Computed values

| Compound | Space group | System | Theory | Theoretical minimum direct band gap [eV] |
|---|---|---|---|---|
| Al3BN4 | P-43m, #215 | +0.5% biaxial strain parallel to (110) | DFT-HSE06 | 4.577 |
| Li2RaSiS4 | I-42m | - | DD-RSH-CAM | 4.655 |
| SnGe5N8 | F-43m | - | HISS | 3.987 |
| LiNbO2 | P63/mmc, #194 | ε_[11-20] = -3%, uniaxial | GW (G₀W₀@HSE06) | 2.533 |
| TiSi3C4 | P3m1, #156 | under uniaxial strain of +2.4% in the [1-100] direction, other dimensions fixed | DFT-HSE06 | 2.224 |
| YInCO | R-3m, #166 | - | DFT-HSE06 | 1.325 |
| CaPb2SnTe4 | P4/mmm, #123 | +2.4% biaxial strain parallel to (001) | DFT-r2SCAN | 1.148 |
| Ba2TiPbO6 | Amm2, #38 | - | AK13 | 1.592 |
| NaCa2AlS4 | I-42m, #121 | - | DSH | 5.434 |
| LiMgP | R-3m | - | TASK | 3.088 |
| Al7P2AsSb4 | R3m, #160 | - | r2SCAN0 | 1.926 |
| AgHg2AlTe4 | I-42m | at 3 GPa | DFT-HSE06 | 1.122 |